DFT results

Hg2Cd4S3Se3 (P3m1); r2SCAN meta-GGA; calculated Eg 0.37 eV